| formula | space group | system | functional | remark | energy of formation [eV] |
|---|---|---|---|---|---|
| LaAlRu | No. 74 | neutral point defect Al(Ru), under +2.25% of biaxial strain in the (001) plane (on the ordered crystal's own axes), 24-atom cell, from the pure elements | MS2 | doubtful: it includes the strain energy of another functional's geometry | 0.39 |